Simulation summary

formula & symmetry & case & functional & lattice constant a [Å] & lattice constant c [Å] & mean distance from the doped site to its 6 nearest neighbours [Å] & change in volume per atom [%] \\
\hline
AlAs$_2$In & P$\bar{3}$m1, No. 164 & Be atom occupying an Al lattice site, substitution level 1/9 & r²SCAN & 3.857 & 6.365 & 2.587 & -0.920 \\